We ran rev-vdW-DF2 on CH3(ads) on Ru(0001) precovered with cyclopentadienyl (Cp) groups at 1.9 per nm² (1.59 nm² cell) and found that its q_Bader(ads) is -0.34 e, its work-function difference between the surface with and without the adsorbate is -0.13 eV and its harmonic ν_max of the adsorbate is 2808 cm⁻¹.